Calculated properties

gaseous Ni(vtms)(CO)3, name: tricarbonyl(vinyltrimethylsilane)nickel / ωB97M-V//ωB97X-D3(BJ) / C 2p weight in the excess-electron MO of the rearranged anion 78 % / O 2p weight in the excess-electron MO of the rearranged anion 7 % / fraction of the rearranged anion's excess-electron orbital lying outside the occupied free-atom shells 6 % / root-mean-square (RMS) radius of the attached electron's orbital in the structurally rearranged anion 2.4 angstrom